1. AcLuS3 (space group Cmcm): HISS compression modulus 79 GPa
2. CoSi (cobalt monosilicide) (space group P2_1/c): HSE12s near-Fermi-level density of states (DOS, window half-width ≈ 0.2 eV) 0.080 states/eV per atom